Computed values

YSc2AlN4 (space group P1), P1 order with 58% unlike pairs; PBEsol; formation energy -1.7 eV/atom
Li2PtH4 (lithium platinum hydride) (space group I4/mmm); PBE; formation energy -0.5 eV/atom
Pb3ZrTi2O9 (space group Pm); PBEsol; formation energy -2.5 eV/atom
Ge2Ga2Se5 (space group P-3m1); PBE+rVV10L (remark: doubtful: it includes the strain energy of another functional's geometry); formation energy -0.4 eV/atom
PbSnS2 (lead tin sulfide) (space group R3m); MACE-MPA-0 (machine-learned potential); formation energy -0.3 eV/atom
GeBi2In2S7 (space group P-3m1); SevenNet-0 (machine-learned potential) (remark: doubtful: it includes the strain energy of another functional's geometry); formation energy -0.4 eV/atom
Y2Al3N5 (yttrium aluminum nitride) (space group R-3m); PBE (remark: doubtful: it includes the strain energy of another functional's geometry); formation energy -1.4 eV/atom
Eu5Al2Sb6 (europium aluminum antimonide) (space group Pbam); PBE+U; formation energy -0.8 eV/atom
SrHgCl3 (space group R3c); r²SCAN; formation energy -1.8 eV/atom
FeNiGe2 (space group Pmc21); PBEsol (remark: doubtful: it includes the strain energy of another functional's geometry); formation energy -0.2 eV/atom
SnGeSSe (space group Pm); LDA (remark: doubtful: it includes the strain energy of another functional's geometry); formation energy -0.4 eV/atom
lacunar spinel Mo4AlS8 (space group F-43m); PBEsol; formation energy -0.9 eV/atom
Nb2CSb MAX phase; r²SCAN; formation energy -0.5 eV/atom
HfWN2 (hafnium tungsten nitride) (space group P-3m1); PBEsol; formation energy -1.0 eV/atom
Li2V3SeO8 (space group R-3m); PBE+U; formation energy -2.2 eV/atom
GaAlN2 (gallium aluminum nitride) (space group Cm); PBEsol+D3(BJ) (remark: doubtful: it includes the strain energy of another functional's geometry); formation energy -1.0 eV/atom
NdFe4C (neodymium iron carbide) (space group Pnma); PBE; formation energy 0.0 eV/atom
NaSrIn3P4 (space group P-43m); PET-OMAD-S+D3(BJ) (machine-learned potential); formation energy -0.2 eV/atom
Co2Ni2Pd intermetallic (space group R-3m); PBEsol; formation energy 0.1 eV/atom
Ta5Pt3Si8 (space group Pm); r²SCAN; formation energy -0.4 eV/atom
Hg4As (space group R-3m); PBEsol; formation energy 0.2 eV/atom
V6CN2 (space group P312); PET-MAD-S 1.6 (machine-learned potential); formation energy -1.0 eV/atom
CsCl-type lithium bromide; PBEsol; formation energy -1.4 eV/atom; vs observed: LiBr (NaCl type, Fm-3m): formation enthalpy = -83.9 kcal/mol (298 K)
HfSnVTe6 (space group P3m1); LDA (remark: doubtful: it includes the strain energy of another functional's geometry); formation energy -0.3 eV/atom
AlBNP (space group P-6m2); PET-MAD-S 1.6+D3(BJ) (machine-learned potential); formation energy -0.6 eV/atom
PX-phase lead titanium oxide; LDA; formation energy -2.6 eV/atom; vs observed: PbTiO3 (macedonite, P4mm): formation enthalpy = -1198.7 kJ/mol (298.15 K)
Ru4Ge3Si (space group R3); WC (remark: doubtful: it includes the strain energy of another functional's geometry); formation energy -0.4 eV/atom
Ta4MnZn3Al4 intermetallic (space group Amm2); PBE; formation energy -0.2 eV/atom
MnFePd6 (space group P4/mmm); LDA (remark: doubtful: it includes the strain energy of another functional's geometry); formation energy -0.1 eV/atom
aluminium tantalate (space group Pnc2); LDA (remark: doubtful: it includes the strain energy of another functional's geometry); formation energy -3.3 eV/atom
Mg2Cd4S3Te3 (space group P3m1); PBEsol; formation energy -0.7 eV/atom
ZrSiC2 (space group P63mc); LDA; formation energy 0.0 eV/atom